{"formula": "SrHI", "case": "isolated sheet", "xc": "HSE06 hybrid DFT", "calculated largest gap near EF [eV]": 4.973, "calculated energy gap between occupied and unoccupied states [eV]": 4.973}
{"formula": "Fr4TlF5", "sg": "I4", "xc": "HISS", "calculated largest gap near EF [eV]": 6.129, "calculated energy gap between occupied and unoccupied states [eV]": 6.129}
{"formula": "Cd3Zn4Se7", "sg": "R3", "case": "indium dopant on a cadmium site, 1 in 6", "xc": "HSE06 hybrid DFT", "calculated largest gap near EF [eV]": 1.590, "calculated energy gap between occupied and unoccupied states [eV]": 0.000}
{"formula": "tetragonal PbTiO3", "sg": "P4mm", "case": "silicon dopant on a lead site, 1 in 8", "xc": "DFT (PBEsol)", "calculated largest gap near EF [eV]": 1.215, "calculated energy gap between occupied and unoccupied states [eV]": 0.432}